Simulation summary

crystal & space group & system & functional & remark & result & experiment \\
\hline
Zn₁₃Sb₁₀ & C2 & - & DFT-HSE06 & - & calculated least direct gap 0.83 eV & - \\
NF₃ & R3m & (01-12) surface plane & r2SCAN+rVV10 & - & surface energy 0.07 J/m² & - \\
HOF & P2₁2₁2₁ & - & DFT-HSE06 & - & calculated band gap 5.77 eV & - \\
Ca₆As₂Se₃ & C2/m & - & TASK & - & calculated excess of the least direct gap over the band gap in TASK 0.33 eV & - \\
BaMg2WN4 & P3121 & - & DFT-r2SCAN & - & volume 15.1 Å³ per atom & - \\
ZrScN₂ & P-3m1 & - & DFT-r2SCAN & - & formation energy -2.07 eV per atom & - \\
NiO₂ & Fd-3m & (111) surface plane, without spin polarization & DFT-r2SCAN & may be polar & surface energy 2.15 J/m² & - \\
WTaO₂F₄ & I4/m & - & r2SCAN+U & - & density 6.21 g/cm³; energy above competing phases 166 meV/atom & - \\
RhH3 & C2/m & - & r2SCAN+rVV10 & - & formation energy 0.03 eV per atom & - \\
CuLaO₃ & P2₁/c & - & r2SCAN+U & - & density 5.96 g/cm³; energy above competing phases 38 meV/atom & - \\
Y₅SrP₂S₄ & P-3m1 & - & DFT-r2SCAN & - & formation energy -2.20 eV per atom & - \\
MgSnN2 & P21/c & - & DFT-HSE06 & - & magnetic moment 0.00 μB per atom & - \\
MnCoTl₂O₆ & P2₁/c & - & r2SCAN+U & - & density-of-states mass of the electrons 0.20 mₑ; density-of-states mass of the holes 1.21 mₑ; electrons' least distance to the next band, among the states near their edge 0.92 eV; electron mass in the lightest direction 0.29 mₑ; electron mass in the heaviest direction 0.32 mₑ; distance from the electrons' edge to the other spin's 0.06 eV & - \\
PbGe₅O₁₂ & P-31m & - & DFT-r2SCAN & - & volume 9.9 Å³ per atom & - \\
In4Ge4O13F & F-43m & (210) surface & r2SCAN+rVV10 & - & surface energy 1.16 J/m² & - \\
AlCd₃CuTe₅ & P1 & - & DFT-HSE06 & - & calculated band gap 1.70 eV & - \\
BiTeCl & P6₃mc & - & r2SCAN+rVV10 & - & shear modulus 13 GPa; Young's modulus 32 GPa & - \\
BaSbO3 & Fm-3m & - & the Bethe-Salpeter equation (on r2SCAN's bands, from G0W0's gap) & - & calculated photon energy of the first bright exciton (counted from G0W0's gap) 2.82 eV & - \\
YLu₅N₄ & R-3m & - & DFT-PBEsol & - & shear modulus 52 GPa; Young's modulus 134 GPa & - \\
Mo₃Zn₂O₈ & P6₃mc & temperature: 300 & Boltzmann equation in PET-MAD, on a structure that the potential relaxed and DFT didn't & - & mean lattice thermal conductivity at 300 K by the Boltzmann equation in a learned potential 9.31 W/(m K); lattice thermal conductivity in its best direction at 300 K by the Boltzmann equation in a learned potential 10.86 W/(m K); lattice thermal conductivity in its worst direction at 300 K by the Boltzmann equation in a learned potential 6.23 W/(m K); ratio of the best direction's lattice thermal conductivity to the worst's at 300 K by the Boltzmann equation in a learned potential 1.74; mean lattice thermal conductivity with one isotope of each element at 300 K by the Boltzmann equation in a learned potential 9.57 W/(m K); mean width of the phonons, as a share of their frequency, at 300 K by the Boltzmann equation in a learned potential 1.41 % & - \\
FeSe₂ & Pa-3 & - & DFT-HSE06 & - & calculated band gap 1.58 eV & FeSe2 (Pnnm): band gap 0.9 eV \\
SnPd₅Mn₂ & Pbam & (010) surface plane & DFT-r2SCAN & - & surface energy 1.48 J/m² & - \\
Bi₄Ti & P4/mcc & (110) surface plane & r2SCAN+rVV10 & - & work function 4.33 eV & - \\
RuLa₄N₅ & Immm & gap: HSE06, wavelength: 248, period: 100, width: 30, height: 150 & Meep, on r2SCAN+rVV10 & - & wire-grid extinction ratio at 248 nm 30.0 dB; wire-grid transmittance at 248 nm 46 % & - \\